According to r2SCAN+D3(BJ), 1T-Gd2CCl2 [P-3m1] has a formation energy per atom of -1.77 eV/atom. At the SevenNet-0+D3(BJ) (machine-learned potential) level, Cd2HgBe2Se5 [R3m] shows an elastic stiffness constant C44 of 9.35 GPa, a Poisson's ratio from the Hill-averaged bulk and shear moduli of 0.390, a polycrystalline P-wave velocity of 3.632 km/s, a transverse sound velocity vt of the polycrystalline aggregate of 1.542 km/s and an elastic-constant Debye temperature TD of 180.6 K. At the r2SCAN+D3(BJ)-ATM level, ScInS3 [R3c] shows a calculated band gap of 2.18 eV. At the GGA-PBEsol level, Pd3In [Pm-3m] (+0.8% uniaxial strain along [110]) shows a mean density of states in a window of roughly ±0.2 eV centred on EF of 0.828 states/eV per atom, a mean Fermi speed of 3.504 10⁵ m/s, an energy relative to the unstrained structure of 0.354 meV atom⁻¹ and a uniaxial stress (tension positive) of 0.930 GPa. According to r²SCAN, Hf2SiO [P6_3/mmc, hexagonal] (biaxially strained by +1.5% in the (0001) plane, cell otherwise fixed) has an average nearest-neighbor distance of 2.442 Å, a smallest first-neighbour distance of silicon of 2.782 Å and a longest Si–neighbour distance in the first coordination sphere of 3.074 Å. At the LDA level, ScCu4Cd [F-43m, cubic] (ε_biax = +2.4% in the (110) plane) shows a volume per atom of 14.0 Å3/atom. According to GFN1-xTB (tight binding), In3PAs2 [Imm2] has an elastic-constant Debye temperature TD of 196.6 K. According to r2SCAN+SOC, ordered Cd0.5Zn0.5Te [Pmm2, orthorhombic] has a calculated band gap of 1.07 eV. According to r²SCAN, CdZnSeTe [P3m1, trigonal] (ε_biax = -1.5% in the (0001) plane) has a wavenumber of the lowest-lying optical phonon at the Brillouin zone centre (negative if imaginary) of 23.21 cm^-1. At the GGA-PBEsol level, Ti5Ru [Cmmm, orthorhombic] shows a volume per atom of 15.8 Å3/atom. According to WC, CuPtAgAl [F-43m, cubic] has a mean density of states in a window of roughly ±0.2 eV centred on EF of 0.310 states/eV per atom and a mean Fermi speed of 10.88 10⁵ m/s. At the r²SCAN level, Pt3GeSi2 [Cm] shows a volumetric mass density of 12.16 g/cm^3, an average nearest-neighbor distance of 2.462 Å, a lattice parameter a of 6.871 Å, a b of 3.969 Å, a c of 7.512 Å and a conventional-cell β of 107.8 deg.